Computed values

MACE-MPA-0 (machine-learned potential) run on ordered SnSe₀.₅S₁.₅ (R-3m, No. 166) finished: atomic volume = 24.8 Å^3/atom
HSE06 hybrid DFT run on BaCa2Y (P4/mmm) finished: atomic volume = 45.1 Å^3/atom
SevenNet-l3i5+D3(BJ) (machine-learned potential) run on TaNb₂Sb₃ (Imm2, No. 44) finished: atomic volume = 20.5 Å^3/atom
PET-OMAD-S (machine-learned potential) run on HfHgS₂ (R-3m, No. 166) finished: atomic volume = 25.4 Å^3/atom